Computed values

Crystal; Space group; Case; Functional; Remark; Result
Ba3SiO5(001)/hexagonal CdSe(11-20) heterostructure; -; -; r²SCAN+rVV10 with HSE06 band edges; -; "valence offset (film less substrate) 0.608 eV; conduction offset (film less substrate) 4.09 eV"
AuSn(10-10)/BaSnO3(110) interface, coincidence cell 2; -; -; r²SCAN+rVV10; this method failed a lab check: work of separation; work of separation 1.13 J/m²
Ge(110)/ZnCN2(110) heterostructure; -; -; r²SCAN+rVV10 with HSE06 band edges; -; "valence offset (film less substrate) 2.26 eV; conduction offset (film less substrate) -1.99 eV"
Mo(110) in contact with Y2O3(110); -; -; r²SCAN+rVV10; this method failed a lab check: a work of adhesion's change between two substrates; "work of separation 1.47 J/m²; work of adhesion (at most twice the metal's surface energy) 1.47 J/m²; contact angle 124 degrees"
monoclinic HfO2(11-1)/ScTaO4(11-1) interface; -; -; r²SCAN+rVV10; -; "work of separation 2.23 J/m²; shortest distance across 1.99 Å; interface dipole -0.0382 eV"
GaN–a-LaTaO4 interface; -; -; r2SCAN; a learned potential made the glass; "insulator density 6.99 g/cm³; insulator's optical permittivity 4.05"
Hf4Os3Zn; Im-3m, cubic; -; r2SCAN; -; volume 17.2 Å³/atom
P42/mnm GeO2(100) on P21212 As2SO6(001); -; -; r²SCAN+rVV10; -; "work of separation 0.304 J/m²; shortest distance across 2.68 Å; interface dipole 0.378 eV"
Cu(001) on TaC(110) (rock salt structure); -; -; r²SCAN+rVV10; -; "work of separation 3.61 J/m²; work of adhesion (at most twice the metal's surface energy) 3.61 J/m²; contact angle 38.3 degrees; spacing 1.89 Å"
Na3CuTa2Sb2O12; P42/n; -; r2SCAN; -; "density 6.82 g/cm³; energy above competing phases 46 meV/atom; cohesive energy 5.27 eV/atom"
Y2InGe2; P4/mbm; (310) surface; r2SCAN; -; work function 3.54 eV
Y2BiInTa2O12; P2/c; -; PBEsol; -; bulk modulus 119 GPa